Simulation summary

* LaGaO3 [C2/m]: PBEsol mean bond length between the La site and its 7 nearest neighbours 2.447 Å